Computed values

When As2La3S (#71) is calculated with vdW-DF3-opt1, the formation energy from the elements is -1.87 eV/atom.
We ran HSE06 hybrid DFT on STeTlY (#160) and found that its formation energy from the elements is -1.43 eV/atom.
When Al2Fe (#70) is calculated with HSE06 hybrid DFT, the formation energy from the elements is 0.08 eV/atom. In experiments on Al2Fe (P-1), the formation enthalpy is -18.9 kcal/mol (298 K).
When Zn5CdTe6 (P31m) is calculated with r2SCAN meta-GGA, the formation energy from the elements is -0.56 eV/atom.